rSCAN gives Ge<sub>Bi</sub> (next to 2 La, 7 Li and 1 Y) in monoclinic Li<sub>6</sub>LaYBi<sub>4</sub> in P2/m, no. 10 (1-in-8 replacement) (remark: doubtful: it includes the strain energy of another functional's geometry) a ΔE<sub>sub</sub> of 0.94 eV. DFT (LDA) predicts that Cd substituting for Al in AlIn3As4 in P-43m (1 in 4) (remark: doubtful: it includes the strain energy of another functional's geometry) has a ΔE<sub>sub</sub> of 1.39 eV. DFT-PBEsol gives Ge<sub>Si</sub> (site 3 of 4) in trigonal ordered Sn<sub>0.2</sub>Si<sub>0.8</sub>C in P3m1, no. 156 (1-in-12 replacement) a ΔE<sub>sub</sub> of 1.13 eV. DFT-PBEsol gives Cu<sub>Cd</sub> (next to 1 S and 3 Se) in trigonal HgCd<sub>2</sub>S<sub>2</sub>Se in P3m1, no. 156 (1-in-8 replacement) a ΔE<sub>sub</sub> of 1.18 eV. DFT-r2SCAN predicts that O<sub>C</sub> (site 1 of 3) in monoclinic Ti<sub>6</sub>C<sub>5</sub>N in C2/m, no. 12 (1-in-15 replacement) has a ΔE<sub>sub</sub> of -3.98 eV. DFT-PBE gives Ti<sub>W</sub> in orthorhombic WGe<sub>2</sub> in Immm, no. 71 (+0.8% biaxial strain in the (100) plane, 1/9 doping) a ΔE<sub>sub</sub> of -1.41 eV. MACE-MPA-0+D3(BJ) (machine-learned potential) predicts that Ga substituting for Cd (next to 1 S and 3 Se) in Cd4S2SeTe in P3m1 (1 in 16) has a ΔE<sub>sub</sub> of 0.27 eV. DFT-r2SCAN predicts that B<sub>Si</sub> in sinoite (Si<sub>2</sub>N<sub>2</sub>O) (1-in-12 replacement) (remark: doubtful) has a ΔE<sub>sub</sub> of 3.43 eV. SevenNet-l3i5 (machine-learned potential) predicts that C substituting for N in Zr3N4 in I41/amd (1 in 16) has a ΔE<sub>sub</sub> of 2.98 eV. DFT-r2SCAN predicts that Na<sub>Cu</sub> in trigonal Cu<sub>2</sub>AlGaO<sub>4</sub> in P-3m1, no. 164 (1-in-8 replacement) (remark: doubtful: it includes the strain energy of another functional's geometry) has a ΔE<sub>sub</sub> of -0.91 eV. PBE+D3(BJ) gives Se substituting for S in cinnabar (HgS) in P3221 (1 in 12) a ΔE<sub>sub</sub> of 0.13 eV. AM05 gives Sn<sub>In</sub> (site 2 of 3) in rhombohedral ordered In<sub>0.6</sub>Al<sub>0.4</sub>N in R3m, no. 160 (1-in-12 replacement) (remark: doubtful: it includes the strain energy of another functional's geometry) a ΔE<sub>sub</sub> of 0.55 eV.